{"compound": "Sr2Co(CO3)F5", "space_group": "P2_1/c, No. 14", "method": "r2SCAN+U", "average Bader charge of Sr [e]": 1.73, "average Bader charge of Co [e]": 1.73, "average Bader charge of C [e]": 2.36, "average Bader charge of O [e]": -1.28, "average Bader charge of F [e]": -0.74}
{"compound": "Rb2AuH3", "space_group": "C2/c, No. 15", "method": "r²SCAN", "B/G": 2.17, "longitudinal elastic wave velocity (v_l) [km/s]": 2.06, "speed of sound (transverse waves) [km/s]": 1.10, "average sound velocity [km/s]": 1.23, "Debye temperature θ_D [K]": 129, "glass limit of κ_lat [W/(m K)]": 0.29}
{"compound": "Ba2Ag4GaSn3", "space_group": "P-4m2, No. 115", "method": "r²SCAN", "plasma frequency [eV]": 4.65, "rms band velocity at the Fermi level [×10⁵ m/s]": 6.78, "resistivity–mean free path product (ρλ) [×10⁻¹⁶ Ω m²]": 15.9, "minimum plasma frequency [eV]": 3.88, "maximum plasma frequency [eV]": 5.00, "figure of merit ρλ along the optimal transport axis [×10⁻¹⁶ Ω m²]": 13.7}
{"compound": "Pd2Pt8Ga", "space_group": "C2/m", "method": "r²SCAN", "plasma frequency [eV]": 3.59, "rms band velocity at the Fermi level [×10⁵ m/s]": 2.70, "resistivity–mean free path product (ρλ) [×10⁻¹⁶ Ω m²]": 11.9, "minimum plasma frequency [eV]": 3.28, "maximum plasma frequency [eV]": 3.78, "figure of merit ρλ along the optimal transport axis [×10⁻¹⁶ Ω m²]": 10.6}
{"compound": "Ca8Bi5P", "space_group": "I-4, No. 82", "method": "r2SCAN+rVV10", "plasma frequency [eV]": 1.89, "rms band velocity at the Fermi level [×10⁵ m/s]": 2.55, "resistivity–mean free path product (ρλ) [×10⁻¹⁶ Ω m²]": 39.6, "minimum plasma frequency [eV]": 1.80, "maximum plasma frequency [eV]": 1.94, "figure of merit ρλ along the optimal transport axis [×10⁻¹⁶ Ω m²]": 36.5}
{"compound": "Mn2Sb3", "space_group": "R-3c, No. 167", "method": "r²SCAN", "plasma frequency [eV]": 1.73, "rms band velocity at the Fermi level [×10⁵ m/s]": 2.50, "resistivity–mean free path product (ρλ) [×10⁻¹⁶ Ω m²]": 46.6, "minimum plasma frequency [eV]": 1.71, "maximum plasma frequency [eV]": 1.78, "figure of merit ρλ along the optimal transport axis [×10⁻¹⁶ Ω m²]": 43.7}
{"compound": "SrAgGa2Sn", "space_group": "Imm2, No. 44", "method": "r²SCAN", "ρ × λ (worst axis) [×10⁻¹⁶ Ω m²]": 32.4}
{"compound": "LaFeIrO6", "space_group": "P312, No. 149", "method": "r2SCAN+U", "nearest-neighbour bond length d(Ir–O) [angstrom]": 1.93, "nearest-neighbour bond length d(Fe–O) [angstrom]": 2.01, "nearest-neighbour bond length d(La–O) [angstrom]": 2.44}
{"compound": "Cu2GaAlSe2S2", "space_group": "C2, No. 5", "method": "r²SCAN", "occupation n_3d per Cu atom": 9.8, "Cu 3d-band center vs. VBM (occupied states) [eV]": -1.69, "occupation n_4s per Ga atom": 1.0, "Ga 4s-band center vs. VBM (occupied states) [eV]": -8.20, "occupation n_4p per Ga atom": 1.7, "occupation n_3p per Al atom": 1.6}
{"compound": "Cs2AgBiBr6 double perovskite", "method": "r2SCAN+rVV10", "conduction-band effective mass [m_e]": 0.30}
{"compound": "Cs6RaCl8", "space_group": "Fm-3m, No. 225", "method": "r2SCAN+rVV10", "valence-band separation E_v1 − E_v2 [eV]": 0.00}
{"compound": "CdAlCrO4", "space_group": "P4122", "method": "r2SCAN+U", "energy above the convex hull [meV per atom]": 5, "volumetric mass density [g/cc]": 5.54}
{"compound": "K3CeCr2O8", "space_group": "Cm, No. 8", "method": "r2SCAN+U", "Ce local moment [Bohr magnetons]": 0.26}
{"compound": "La2SbP", "space_group": "R-3m, No. 166", "method": "HSE06", "calculated SOC-corrected band gap [eV]": 0.00}
{"compound": "K3ScPu2O9", "space_group": "P-3m1, No. 164", "method": "r²SCAN", "nearest-neighbour bond length d(Pu–O) [angstrom]": 2.01, "nearest-neighbour bond length d(Sc–O) [angstrom]": 2.12, "nearest-neighbour bond length d(K–O) [angstrom]": 2.92}
{"compound": "C29H32N4O4", "space_group": "I-4, No. 82", "method": "r2SCAN+rVV10", "average Bader charge of C [e]": 0.17, "average Bader charge of H [e]": 0.14, "average Bader charge of O [e]": -1.17, "average Bader charge of N [e]": -1.24}
{"compound": "ScMgRu", "space_group": "Cmcm, No. 63", "method": "r²SCAN", "average volume per atom [Å³/atom]": 18}
{"compound": "TlAsTeO6", "space_group": "P312, No. 149", "method": "r²SCAN", "energy above the convex hull [meV per atom]": 0.0, "E_coh per atom [eV atom⁻¹]": 3.84, "volumetric mass density [g/cc]": 5.99, "E_form (SOC) [eV atom⁻¹]": -1.111}
{"compound": "MoO2F2", "space_group": "Pmc2_1, No. 26", "method": "r2SCAN+rVV10", "enthalpy of formation [eV atom⁻¹]": -2.4, "expt.": "MoO2F2 (phase not stated): formation enthalpy -1200 kJ/mol, or -2.487 eV/atom (298 K)"}
{"compound": "Cs2PaSnTe4", "space_group": "P2/m", "method": "r2SCAN+rVV10", "average volume per atom [Å³/atom]": 40}
{"compound": "AuNbF10", "space_group": "P-1, No. 2", "method": "HSE06", "calculated direct gap E_g^dir [eV]": 3.97, "calculated SOC-corrected band gap [eV]": 3.93, "calculated min. direct gap (incl. SOC) [eV]": 3.95}
{"compound": "YScNi2B2C2", "space_group": "P4mm, No. 99", "method": "r²SCAN", "plasma frequency [eV]": 3.28, "rms band velocity at the Fermi level [×10⁵ m/s]": 5.11, "resistivity–mean free path product (ρλ) [×10⁻¹⁶ Ω m²]": 24.7, "minimum plasma frequency [eV]": 3.16, "maximum plasma frequency [eV]": 3.50, "figure of merit ρλ along the optimal transport axis [×10⁻¹⁶ Ω m²]": 21.3}
{"compound": "Tl3In2Br5", "space_group": "C2/m, No. 12", "method": "r2SCAN+rVV10", "hole eff. mass (b direction) [m_e]": 0.41, "m_h* (13° from c*) [m_e]": 0.44, "hole effective mass at 13° from the a axis [m_e]": 0.50}
{"compound": "BaZn6Al2", "space_group": "P4/mmm, No. 123", "method": "r²SCAN", "ρ × λ (worst axis) [×10⁻¹⁶ Ω m²]": 31.2}